DFT results

the reaction H2O* → OH* + H* on Rh(211) precovered with 1.7 (MeCp) per nm² (1.78 nm² cell) was studied in RPBE//rev-vdW-DF2 (remark: the layer has a lower arrangement that the search missed; counts from the reactant's rearranged layer; the clean surface's cell may differ in width), where its energy of the transition state less that on the clean surface, both relative to the gas equals 0.12 eV. Within RPBE//rev-vdW-DF2, the H abstraction step Ir(N,N′-dimethylacetamidinate)(CO)2* → Ir(CH3NC(CH3)NCH2)(CO)2* + H* on iridium(111) at an B precoverage of 23.6 nm⁻² (1.61 nm² cell, Me-amd: N,N'-dimethylacetamidinate) (remark: the surface itself rearranges; the layer rearranges into a higher form than its reference, and a lower one may exist; the search may have missed a lower arrangement of the layer; the barrier may be too low, as DFT didn't follow the whole path; the clean surface's cell may differ in width) is found to have an energy of the transition state less that on the clean surface, both relative to the gas of 0.15 eV. the ALD surface step HCOOH* + I* → HCOO* + HI* on Mo(321) with 5.4 nm⁻² of preadsorbed I (supercell area of 1.11 nm²) was studied in r2SCAN+rVV10//rev-vdW-DF2 (remark: the same calculation in rev-vdW-DF2 missed its lab check on clean surfaces' barriers; the layer rearranges into a higher form than its reference, and a lower one may exist; the path's real top is probably higher; only an estimate, as no saddle converged; it binds differently on the clean surface), where its energy of the transition state less that on the clean surface, both relative to the gas equals 2.20 eV. the reaction Ru(acac)2(CO)2* + O* → Ru(CH3C(O)CHC(CH2)O)(acac)(CO)2* + OH* on Ru(0001) precovered with 7.5 O per nm² (1.59 nm² cell, acac: acetylacetonate) was studied in r2SCAN+rVV10//rev-vdW-DF2 (remark: the same calculation in rev-vdW-DF2 missed its lab check on clean surfaces' barriers; the clean surface's cell may differ in width), where its energy of the transition state less that on the clean surface, both relative to the gas equals 1.51 eV.